[hybrid DFT (HSE06)] CsCaBiO3 in P21/m: calculated lowest direct bandgap = 3.72 eV, calculated band gap in the presence of spin-orbit coupling = 3.42 eV, calculated smallest same-k valence-to-conduction gap with SOC = 3.56 eV